DFT (r2SCAN) predicts that C at the Σ9 (114)[1-10] symmetric tilt grain boundary in bcc Mo (one solute atom per 0.84 nm²) (remark: this method missed its lab check) has a segregation energy from an interstitial site in bulk Mo (negative if bound) (most stable site) of -2.74 eV.